Simulation summary

Calculations on a complex of Cu in an interstitial position and S replacing O in monoclinic HfO₂ with HSE (remark: S_O–Cu_i(+6) may not be converged; a level of S_O–Cu_i may be missing) yield a total magnetization for charge state q = +6 of 1 μ_B.